Simulation summary

transition-state theory on HSE06-D3(BJ)//r2SCAN+rVV10 with a CCSD(T) cluster correction predicts that the etch step (*Si)2(*SiH)CH + HCl(g) → (*Si)(*SiH)CH2 + *SiCl (HCl breaking the C-Si back bond; C in place of the reacting Si atom) on (2×1)-reconstructed Si(100) surface with each dimer atom capped by a single H (1.18 nm² cell) (remark: r2SCAN+rVV10 missed its lab check on barriers) has a log10 of the reaction rate per free site in s⁻¹ from the gas phase at 1 Torr and 25 °C of -19.1, a log10 of the reaction rate per free site in s⁻¹ from the gas phase at 1 Torr and 250 °C of -9.6, a log10 of the reaction rate per free site in s⁻¹ from the gas phase at 1 Torr and 600 °C of -4.5, a log10 k (k in s⁻¹, reaction from the adsorbed state, 25 °C) of -13.1 and a log10 k (k in s⁻¹, reaction from the adsorbed state, 250 °C) of -2.3.
r2SCAN+rVV10 predicts that 1L-SnS (SnS-type) (at +2% strain along the armchair axis with the other axis held, in a form with the cell's two metals shifted opposite ways, on the polar form's lattice) (remark: not checked against measurements) has an energy measured from that of the polar phase of 89.21 meV per 4-atom cell.
rev-vdW-DF2 gives the reaction Ni(acac)* → Ni(CH3C(O)CHC(CH2)O)* + H* on Ni/Si-terminated NiSi(111) (acac: acetylacetonate) (remark: this method missed its lab check; the barrier may be far too high, as the path may not begin at the reactant's lowest pose) an activation energy (E_a) relative to the adsorbed reactant state of 1.19 eV.
HSE06-D3(BJ)//r2SCAN+rVV10 gives the etch step (*O)3SiH + HF(g) + HF(g) → (*O)3SiF + HF(g) + H2(g) (HF replacing H, with a second HF as the proton's relay) on α-cristobalite SiO2(101) with 4.9 Si-H per nm² (1.63 nm² cell) a position of the slab's lowest empty electronic level after the step and loss of any gaseous product (vacuum level set to zero) of -0.63 eV.
LAK on r2SCAN geometries predicts that an O atom (bonded to 3 Ga; 3.75 Å from the defect) at interstitial H (charge -1; as H on metal; nearest metals Ga at 1.5 Å, Ga at 2.9 Å, Ga at 2.9 Å, Ga at 3.0 Å and Ga at 3.0 Å) in amorphous Ga2O3 (remark: such values missed their lab check; a learned potential made the glass; usually not the lowest form at this charge; includes a lasting rearrangement of the glass) has an electric quadrupole coupling constant C_Q of the O-17 nucleus of 5.49 MHz.
LAK on r2SCAN geometries predicts that an In atom (with a share of the trapped electrons; neighbours O at 2.06, 2.21, 2.23, 2.31 and 2.33 Å; nearest metal In at 2.74 Å; 2.71 Å from the defect) at interstitial H (charge -1; as a hydroxyl; nearest metals Zn at 2.6 Å, In at 2.7 Å, In at 2.7 Å, Ga at 3.0 Å and Ga at 3.3 Å) in amorphous InGaZnO4 of low density (5.24 g/cm³) (remark: such values missed their lab check, which had only other elements; a learned potential made the glass; metals trap two of the electrons, and in HSE06 such forms are almost never as stable as charge +1; includes a lasting rearrangement of the glass) has a nuclear quadrupole interaction constant C_Q(¹¹⁵In) of 253 MHz and a η_Q of 0.12.
r2SCAN+rVV10 predicts that HF adsorbed on the hydrogen-terminated Si₀.₅Ge₀.₅(100) surface with a (2×1) dimer reconstruction and a single H on each dimer atom (coverage 0.82 per nm², intact) (remark: one random arrangement of the alloy) has a slab deformation energy of 0.01 eV, an adsorbate strain energy (distortion/interaction analysis) of 0.00 eV, an interaction energy (E_int) of the distorted fragments, adsorbate and surface of -0.25 eV, an E_c^nl contribution to E_ads of -0.08 eV, a ΔZPE of adsorption of 0.04 eV and a highest harmonic vibrational frequency of the adsorbate of 3804 1/cm.
HSE06+rVV10 on r2SCAN+rVV10 geometries predicts that one Mo atom on free-standing pristine monolayer 1T-HfSe2 (where it lands, in a periodic sheet of 48 atoms) has a highest occupied molecular orbital (HOMO) energy with respect to the vacuum on the atom's side of the sheet of -5.78 eV and an energy of the lowest unoccupied state referenced to the atom-side vacuum level of -4.40 eV.
rev-vdW-DF2 predicts that Mo(110): cyclo[CH(CH₂CH₃)CH₂CH₂CH₂CH₂]* → cyclo[C(CH₂CH₃)CH₂CH₂CH₂CH₂]* + H* has a stretched C-H bond length in the TS geometry (bond breaking) of 1.56 Å, a rigid-slab imaginary frequency at the first-order saddle point, given as a positive number of 862 1/cm, a Q_ads^TS (Bader, net) of -0.41 e and a zero-point energy correction to the forward activation energy of -0.20 eV.
r2SCAN+rVV10 gives Sn/1H-MoSe₂ monolayer with one upper-face Se monovacancy (one Sn atom, no substrate) (where it lands from above, in a periodic sheet of 80 atoms) a highest occupied molecular orbital (HOMO) energy with respect to the vacuum on the atom's side of the sheet of -5.34 eV and an energy of the lowest unoccupied state referenced to the atom-side vacuum level of -4.70 eV.
r2SCAN with HSE06 band edges predicts that C on N's site in ScAl7N8 (Cm) (an ordered alloy, on the 4b site with 3 Al + 1 Sc neighbours at a mean 1.91 Å, in the growth that favours it most, with chemical potentials relative to the elements of 0 eV for C and -2.67 eV for N) (remark: the host itself is unstable; the chemical potentials are unsure; an unsure finite-size correction; not checked against measurements) has a charge-state +4 formation energy (E_F at the VB maximum) of -1.11 eV and a charge-state +3 formation energy (E_F at the VB maximum) of -0.54 eV.
r2SCAN+SOC + Boltzmann transport with a constant relaxation time predicts that hexagonal AsCuLi₂ (P6₃/mmc) (r2SCAN structure) (remark: the same calculation in r2SCAN missed its lab check on Hall coefficients for a constant mean free path; so anisotropic that a polycrystal's value can lie far from the mean) has an ordinary low-field Hall coefficient R_H for B ∥ a at 295 K (negative for electrons) of -50.0 ×10⁻¹⁰ m³/C, a 295 K low-field ordinary Hall coefficient (B along c, electrons negative, holes positive) of 18.2 ×10⁻¹⁰ m³/C and a direction-averaged ordinary low-field Hall coefficient R_H at 295 K (negative for electrons) of -27.3 ×10⁻¹⁰ m³/C.